formula; case; theory; remark; result
silylation reaction SiH2Cl2 + Ir(acac)(cod) → Hacac + Ir(SiHCl2)(cod) in the gas phase; Hacac: acetylacetone (enol), acac: acetylacetonate, cod: 1,5-cyclooctadiene; transition-state theory with Eckart tunneling on PBE0-D3(BJ)//ωB97X-D3(BJ); not checked against measurements; "log₁₀ of the rate coefficient in cm³ molecule⁻¹ s⁻¹ at 100 °C in the high-pressure limit -20.2; log₁₀ of the rate coefficient in cm³ molecule⁻¹ s⁻¹ at 200 °C in the high-pressure limit -18.1; log₁₀ of the rate coefficient in cm³ molecule⁻¹ s⁻¹ at 300 °C in the high-pressure limit -17.4; log₁₀ of the rate coefficient in cm³ molecule⁻¹ s⁻¹ at 400 °C in the high-pressure limit -17.0"
vapor-phase ligand metathesis of SiH(OCH3)3 with BH3 giving SiH2(OCH3)2 and BH2OCH3; -; transition-state theory with Eckart tunneling on r2SCAN-D4//ωB97X-D3(BJ); "not checked against measurements; overstated, as the saddle lies below the reactants"; "log₁₀ of the rate coefficient in cm³ molecule⁻¹ s⁻¹ at 100 °C in the high-pressure limit -13.3; log₁₀ of the rate coefficient in cm³ molecule⁻¹ s⁻¹ at 200 °C in the high-pressure limit -13.5; log₁₀ of the rate coefficient in cm³ molecule⁻¹ s⁻¹ at 300 °C in the high-pressure limit -13.6; log₁₀ of the rate coefficient in cm³ molecule⁻¹ s⁻¹ at 400 °C in the high-pressure limit -13.7"
gas-phase protolysis SiH(N(CH3)2)3 + N2H4 → Si(N(CH3)2)3(NHNH2) + H2; -; transition-state theory with Eckart tunneling on PBE0-D3(BJ)//ωB97X-D3(BJ); the same calculation in ωB97M-V missed its lab check on rates; "log₁₀ of the rate coefficient in cm³ molecule⁻¹ s⁻¹ at 100 °C in the high-pressure limit -34.4; log₁₀ of the rate coefficient in cm³ molecule⁻¹ s⁻¹ at 200 °C in the high-pressure limit -30.4; log₁₀ of the rate coefficient in cm³ molecule⁻¹ s⁻¹ at 300 °C in the high-pressure limit -27.8; log₁₀ of the rate coefficient in cm³ molecule⁻¹ s⁻¹ at 400 °C in the high-pressure limit -25.8"
the gas-phase ligand exchange SiH3N(CH3)2 + Ga(CH3)3 → SiH2(CH3)(N(CH3)2) + GaH(CH3)2; -; transition-state theory with Eckart tunneling on PBE0-D3(BJ)//ωB97X-D3(BJ); not checked against measurements; "log₁₀ of the rate coefficient in cm³ molecule⁻¹ s⁻¹ at 100 °C in the high-pressure limit -25.4; log₁₀ of the rate coefficient in cm³ molecule⁻¹ s⁻¹ at 200 °C in the high-pressure limit -23.4; log₁₀ of the rate coefficient in cm³ molecule⁻¹ s⁻¹ at 300 °C in the high-pressure limit -22.1; log₁₀ of the rate coefficient in cm³ molecule⁻¹ s⁻¹ at 400 °C in the high-pressure limit -21.1"
the gas-phase protolysis Ir(CH2CHCHCH2)Cp + CH3OH → Ir(CH2CHCHCH2)(CH3O) + CpH; -; transition-state theory with Eckart tunneling on PBE0-D3(BJ)//ωB97X-D3(BJ); the same calculation in ωB97M-V missed its lab check on rates; "log₁₀ of the rate coefficient in cm³ molecule⁻¹ s⁻¹ at 100 °C in the high-pressure limit -33.3; log₁₀ of the rate coefficient in cm³ molecule⁻¹ s⁻¹ at 200 °C in the high-pressure limit -29.1; log₁₀ of the rate coefficient in cm³ molecule⁻¹ s⁻¹ at 300 °C in the high-pressure limit -26.4; log₁₀ of the rate coefficient in cm³ molecule⁻¹ s⁻¹ at 400 °C in the high-pressure limit -24.6"
the gas-phase protolysis Ir(hfac)(CO)2 + HI → IrI(CO)2 + Hhfac; Hhfac: hexafluoroacetylacetone (enol), hfac: hexafluoroacetylacetonate; transition-state theory with Eckart tunneling on r2SCAN-D4//ωB97X-D3(BJ); "the same calculation in ωB97M-V missed its lab check on rates; a far lower saddle may exist"; "log₁₀ of the rate coefficient in cm³ molecule⁻¹ s⁻¹ at 100 °C in the high-pressure limit -16.5; log₁₀ of the rate coefficient in cm³ molecule⁻¹ s⁻¹ at 200 °C in the high-pressure limit -15.9; log₁₀ of the rate coefficient in cm³ molecule⁻¹ s⁻¹ at 300 °C in the high-pressure limit -15.6; log₁₀ of the rate coefficient in cm³ molecule⁻¹ s⁻¹ at 400 °C in the high-pressure limit -15.3"
protonolysis channel of the gas-phase Ti(CH3)Cl3 + (CH3)3CNH2 reaction leading to Ti((CH3)3CNH)(CH3)Cl2 + HCl; -; transition-state theory with Eckart tunneling on ωB97M-V//ωB97X-D3(BJ); this method missed its lab check on rates; "log₁₀ of the rate coefficient in cm³ molecule⁻¹ s⁻¹ at 100 °C in the high-pressure limit -23.3; log₁₀ of the rate coefficient in cm³ molecule⁻¹ s⁻¹ at 200 °C in the high-pressure limit -21.6; log₁₀ of the rate coefficient in cm³ molecule⁻¹ s⁻¹ at 300 °C in the high-pressure limit -20.5; log₁₀ of the rate coefficient in cm³ molecule⁻¹ s⁻¹ at 400 °C in the high-pressure limit -19.7"
gas-phase oxygen atom transfer reaction IrCl(CO)2 + N2O → IrOCl(CO)2 + N2; -; transition-state theory with Eckart tunneling on PBE0-D3(BJ)//ωB97X-D3(BJ); "the same calculation in ωB97M-V missed its lab check on rates; part of the path wasn't followed, so the barrier may be higher; needs a change of spin, so may be far slower; strong spin-orbit coupling is left out; a far lower saddle may exist"; "log10 of the HPL rate coefficient (cm³ molecule⁻¹ s⁻¹) on the singlet PES at 100 °C -28.5; log10 of the HPL rate coefficient (cm³ molecule⁻¹ s⁻¹) on the singlet PES at 200 °C -25.2; log10 of the HPL rate coefficient (cm³ molecule⁻¹ s⁻¹) on the singlet PES at 300 °C -23.0; log10 of the HPL rate coefficient (cm³ molecule⁻¹ s⁻¹) on the singlet PES at 400 °C -21.5"